crystal & functional & single-axis rms displacement u$_{rms}$ (Ag, 0 K) [angstrom] & single-axis rms displacement u$_{rms}$ (Zn, 0 K) [angstrom] & single-axis rms displacement u$_{rms}$ (Si, 0 K) [angstrom] & single-axis rms displacement u$_{rms}$ (Se, 0 K) [angstrom] \\
\hline
kesterite Ag$_{2}$ZnSiSe$_{4}$ & r2SCAN & 0.056 & 0.051 & 0.049 & 0.046 \\